Simulation summary

According to rev-vdW-DF2, Hf<sub>2</sub>Zn (#139) (remark: not checked against measurements) has a ΔH<sub>f</sub>(298 K), harmonic approximation of -0.176 eV/atom. According to HISS, an O vacancy near the interface of amorphous HfO2 on amorphous InGaZnO4 (0.5 Å into the amorphous InGaZnO4 from interface 2, total charge +1, reaction: H in the O vacancy → the vacancy + H on a nearby anion) (remark: one path at one site in one model; not checked against measurements) has an E<sub>a</sub>,fwd of 1.68 eV. At the harmonic transition-state theory on optB88-vdW//rev-vdW-DF2 level, the surface reaction CH<sub>2</sub>CCH* → CHCCH* + H* on the Si-terminated IrSi(011) surface (axes b < a < c) (remark: the same calculation in rev-vdW-DF2 missed its lab check on barriers) shows a log10(k<sub>1</sub>/s⁻¹), forward step, T = 200 °C of 2.7, a log10(k<sub>1</sub>/s⁻¹), forward step, T = 300 °C of 4.6, a log10(k<sub>1</sub>/s⁻¹), forward step, T = 400 °C of 5.9 and a log10 of the reverse rate constant in s⁻¹ at 300 °C, per site at unit coverages of 5.8. According to detailed balance with unit sticking on r2SCAN+rVV10//rev-vdW-DF2, CH<sub>2</sub>NCCH adsorbed on the Ni/Si termination of NiSi(111) (remark: the same calculation in rev-vdW-DF2 missed its lab check on binding energies) has a log10 of the rate constant for desorption in s⁻¹ at 200 °C of -24.7, a log10 of the rate constant for desorption in s⁻¹ at 300 °C of -16.9 and a log10 of the rate constant for desorption in s⁻¹ at 400 °C of -11.5. At the ωB97M-V//ωB97X-D3(BJ) level, the reaction CH<sub>2</sub>FCl(g) + e⁻ → CH<sub>2</sub>Cl⁻(g) + F(g) (remark: not checked against measurements) shows an E<sub>th</sub> (thermochemical, 0 K) of 4.03 eV. At the LAK on r2SCAN geometries level, an H atom (neighbours Zn at 1.67 Å (which has 3 O), Zn at 1.70 Å (4 O); nearest O at 2.57 and 2.63 Å) at interstitial H (charge 0; as H on metal; nearest metals Zn at 1.7 Å, Zn at 1.7 Å, Zn at 3.3 Å, Ga at 3.4 Å and In at 3.5 Å) in amorphous In-Ga-Zn oxide (In:Ga:Zn = 1:1:4) (remark: a learned potential made the glass; the structure isn't a minimum in HSE06; this form is never the stable one in HSE06) shows a ¹H a<sub>iso</sub> of 418 MHz, a smallest-magnitude principal value of the ¹H hyperfine tensor of 417 MHz, a second-strongest principal hyperfine coupling to the hydrogen-1 nucleus of 418 MHz and an A<sub>max</sub>(¹H) (hyperfine principal value of largest magnitude) of 420 MHz. According to transition-state theory on optB88-vdW//r2SCAN+rVV10, the reaction O-H* + Hf(MeCp)2Me(OMe) → O-Hf(MeCp)2Me* + MeOH (Hf(MeCp)2Me(OMe) = methoxo(methyl)bis(methylcyclopentadienyl)hafnium) at a full inhibitor layer of aniline (bound by aniline + OH* → C6H6N* + H2O; 4.2 per nm²), less one molecule per cell, on amorphous HfO2 with 6.7 OH per nm² (1.19 nm² cell, gas at 10 Pa) (remark: not checked against measurements; a surface atom is drawn up, over an unknown barrier; one patch of a glass that a learned potential made; with estimated vibrations) has a k<sub>B</sub> T² d ln k<sub>des</sub>/dT for the gaseous product at 250 °C of 0.35 eV and a decadic logarithm of the rate constant for release of the gaseous product from the surface in s⁻¹ at 250 °C of 12.3. According to spin-polarized r2SCAN+rVV10 on geometries relaxed without spin, (001)-oriented polar orthorhombic Hf<sub>0.5</sub>Zr<sub>0.5</sub>O<sub>2</sub> (space group Pca2_1) between short-circuited titanium-terminated TiN(111) electrodes (8 cation planes thick, ordered alloy, rock-salt TiN strained to fit the film, abrupt single-domain model, polarization counted from cubic fluorite, with 1/2 O removed for each outermost cation at its top interface, at the top electrode) (remark: the same calculation in r2SCAN+rVV10 missed its lab check; includes any change in the interface's bonding) has an electron barrier change ΔΦ<sub>n</sub> upon polarization switching (away from the electrode minus toward it) of 0.39 eV. According to one-shot HSE06 on r2SCAN+rVV10 orbitals and geometries, a freestanding 4-cation-layer (100) slab cleaved from bulk C2/m β-Ga<sub>2</sub>O<sub>3</sub> (indexing cell: 12.2 × 3.0 × 5.8 Å, adsorbates: none) (remark: not checked against measurements; the k-mesh can miss a band edge) has a two-surface average ionization energy (IE) of 8.17 eV, an EA (average of both surfaces) of 4.16 eV and a calculated energy gap (counting any surface states) of 4.02 eV. At the PBEsol ΔSCF on r2SCAN+rVV10 geometries level, a surface Ni atom (bonded to 6 Al and 4 Ni, and to Mo of the adsorbate; 0.2 Å below the adsorbate-free surface's top heavy atom) beside reacted MoOCl4 (split into Cl3MoO (on Al and Ni) and Cl (on Al and Ni)) on clean NiAl(110) (adsorbate coverage of 1.08 per nm²) (remark: its lab check passed, but had no case like this; other products may be lower) shows a BE(Ni 2p3/2) relative to the Fermi edge with single-line experimental calibration of 853.30 eV and a ΔE<sub>B</sub>(Ni 2p3/2) relative to the substrate line of 0.43 eV. At the r2SCAN meta-GGA level, an In atom (with a share of the trapped electrons; neighbours O at 2.10, 2.24 and 2.25 Å; nearest metal Zn at 3.02 Å; 3.65 Å from the defect) at interstitial H (charge -1; as a hydroxyl; nearest metals Zn at 2.2 Å, Zn at 2.3 Å, In at 2.5 Å, In at 2.6 Å and In at 2.7 Å) in amorphous InGaZnO4 (cooled at 270 K/ps) (remark: not checked against measurements; a learned potential made the glass; metals trap two of the electrons, and in HSE06 such forms are almost never as stable as charge +1; includes a lasting rearrangement of the glass; without the cell's charged background, about 0.2 eV higher per unit of positive charge; with the core hole its sign may differ) shows an initial-state In 1s core-level shift (CLS) from the mean In binding energy in the defect-free film of 0.25 eV and an initial-state ΔBE(In 1s) vs. the same atom without the defect of 0.20 eV. According to LAK on r2SCAN geometries, an In atom (neighbours O at 2.04, 2.13, 2.15, 2.19 and 2.23 Å; H at 2.19 Å; nearest metal In at 3.06 Å; 2.19 Å from the defect) at interstitial H (charge 0; as H on metal; nearest metals Zn at 1.7 Å, In at 2.2 Å, Zn at 2.4 Å, Zn at 2.6 Å and Zn at 3.2 Å) in amorphous InGaZnO_x (In/Ga/Zn molar ratio 1/1/2) (remark: a learned potential made the glass; the structure isn't a minimum in HSE06; this form is never the stable one in HSE06) has an integrated s spin density within the atom's PAW sphere of -0.005 electrons, a p contribution to the atom's net spin in its projector augmented-wave (PAW) sphere of -0.001 electrons and a net spin of d character in the atom's projector augmented-wave sphere of 0.007 electrons. At the DD-RSH-CAM level, the point defect Rh<sub>In</sub> in cubic AsIn (#216) (remark: a lower state may be missing; this method missed its lab check on levels) shows a zero-phonon line for hole capture in charge state 0 of 0.33 eV. At the HSE06 hybrid DFT level, the point defect V<sub>Si</sub> in 3C-CSi (M<sub>tot</sub> = 2 μ_B at q = 0, M<sub>tot</sub> = 3 μ_B at q = -1, metastable state at q = 0) (remark: may be a broken-symmetry spin state; such values missed their lab check) shows an E(q = 0, R<sub>eq</sub> of q = -1) − E(q = 0, R<sub>eq</sub> of q = 0) of 0.23 eV, a S<sub>HR</sub> in charge state 0, from the geometry of charge state -1 of 3.5, an effective vibrational energy ħΩ of the charge 0 state along the 0/-1 configuration coordinate of 53 meV, an E(q = -1, R<sub>eq</sub> of q = 0) − E(q = -1, R<sub>eq</sub> of q = -1) of 0.23 eV, a S<sub>HR</sub> in charge state -1, from the geometry of charge state 0 of 3.5 and an effective vibrational energy ħΩ of the charge -1 state along the 0/-1 configuration coordinate of 53 meV. At the r2SCAN-D4/SMD//B3LYP-D4 level, the aqueous cleavage of the Ge-H bond of GeH(GeH3)2-H (a cluster model of germanium) by water (helped by ethylenediamine) (3 further explicit waters, etchant at 1 mol/L, an alternative to the lowest path found, direct path with no adduct) (remark: this method missed its lab check; ωB97M-V's barriers for Ge and SiGe are far above those from measured etch rates) shows a Gibbs free energy of activation ΔG‡ at 25 °C for the greatest climb from the reactants or any previously reached minimum of 140.7 kJ mol⁻¹. According to transition-state theory on rev-vdW-DF2//r2SCAN+rVV10, the reaction HfCp2Cl2 → C10H9Cl2Hf* + H* (by C-H scission; HfCp2Cl2 = dichlorobis(cyclopentadienyl)hafnium) at a full inhibitor layer of butanethiol (bound by BuSH → C4H9* + S* + ½ H2; 2.7 per nm²) on clean W(110) surface (1.48 nm² surface unit cell, gas-phase pressure of 10 Pa) (remark: not checked against measurements; assumes that the H is carried off; the inhibitors move aside, over an unknown barrier; with estimated vibrations) has a log10(r<sub>net</sub> / s⁻¹) per site at 150 °C, competing reactions neglected of -12.2, a log10(r<sub>net</sub> / s⁻¹) per site at 250 °C, competing reactions neglected of -10.2 and a log10(r<sub>net</sub> / s⁻¹) per site at 350 °C, competing reactions neglected of -8.8.